With optB88-vdW, we obtain for a (001) slab of HfGaAl (P4/nmm) (20.9 Å thick film) a work function Φ of 4.35 eV.

With DFT-r2SCAN, we obtain for a (11-20)-oriented film of TaCo2NiSi5 (around 8 Å in thickness, indices relative to the ordered structure's axes, outermost Co exchanged for Ru) a work function Φ of 4.78 eV.

With DFT-PBEsol, we obtain for a (100) slab of CaRuRhC2 (I-4m2) (7.4 Å thick film) a work function Φ of 4.84 eV.

Calculations on a (001) film of WMoIrAg (about 10 Å thick (on the ordered crystal's own axes)) with DFT-HSE06 yield a work function Φ of 4.17 eV.

Calculations on a (010) slab of CrZrTaC3 (Imm2) (4.5 Å thick film) with DFT-HSE06 yield a work function Φ of 3.53 eV.

Calculations on a (001) slab of Mg2Ga2Al3 (C2/m) (13.3 Å thick film) with DFT (LDA) yield a work function Φ of 4.30 eV.

With DFT-HSE06, we obtain for the (110) surface of SrLa4 (I4/mmm) (7.8 Å film) a work function Φ of 2.70 eV.

With DFT-PBEsol, we obtain for a (10-10) slab of Zr3Ir2RhGa3 (P-62m) (6.2 Å thick film) a work function Φ of 3.95 eV.

With DFT-r2SCAN, we obtain for a (010) slab of SrAg2GaSn (Imm2) (6.7 Å thick film) a work function Φ of 3.79 eV.

With DFT-PBEsol, we obtain for the (100) surface of CaRhSi (P4/nmm) (8.2 Å film) a work function Φ of 3.48 eV.

Calculations on a (110) slab of Au4Ag4Sn (I4/mmm) (6.3 Å thick film) with DFT-HSE06 yield a work function Φ of 4.42 eV.

With WC, we obtain for a (10-10) slab of Nb2CoAl3 (P63/mmc) (4.4 Å thick film) a work function Φ of 3.72 eV.

Calculations on the (100) surface of Nb2PdSi2 (P4/mbm) (19.1 Å film) with DFT-HSE06 yield a work function Φ of 3.80 eV.

Calculations on a (100) slab of Pt2GeSn (Pmmn) (11.9 Å thick film) with DFT-r2SCAN yield a work function Φ of 4.70 eV.

Calculations on the (110) surface of RuIrO4 (I41md) (6.7 Å film) with DFT-r2SCAN yield a work function Φ of 5.89 eV.

Calculations on a (100) slab of Ba4GaO (Pmn21) (10.6 Å thick film) with optB88-vdW yield a work function Φ of 0.57 eV.